Simulation summary

r²SCAN+rVV10 gives an α-PbO2-type TiO2 supercell of 16 formula units with 1 Ti replaced by Be and another 1 by W (most stable of the configurations tested, unstressed, P1 space group) (remark: not checked against measurements; the α-PbO2-type cell is partly reconstructed; the α-PbO2-type cell's phonons weren't tested) a shortest unit-cell edge of 4.535 Å, a median cell edge length of 4.890 Å, a maximum lattice parameter of 5.511 Å, a volume per f.u. of 30.55 Å^3 and a max. displacement from ideal site of 1.22 Å.

r²SCAN+rVV10 predicts that α-PbO2-type TiO2 with 1 Lu for Ti and 1 Ta for Ti in 16 formula units (lowest arrangement found, stress-free, space group P1) (remark: not checked against measurements; the α-PbO2-type cell's phonons weren't tested) has a shortest unit-cell edge of 4.583 Å, a median cell edge length of 4.927 Å, a maximum lattice parameter of 5.526 Å, a volume per f.u. of 31.19 Å^3 and a max. displacement from ideal site of 0.27 Å.